First-principles data

- YScN2 (space group No. 123): PBEsol volume 12.8 Å³/atom
- LuGa3O6 (space group No. 8): RPBE electron effective mass 0.27 m_e